DFT results

Q: What does r2SCAN, with independent particles give for MgZrSb (I4/mmm, tetragonal)?
A: The optical constant k of the film at 193 nm is 2.55, the index of refraction of the film at 193 nm is 1.15 and the thickness for OD 3 at 193 nm is 43 nm.

Task: estimate the r2SCAN, with independent particles result for YRh₃As₂ (C2/m, monoclinic).
Answer: optical constant k of the film at 193 nm 1.76 and index of refraction of the film at 193 nm 1.92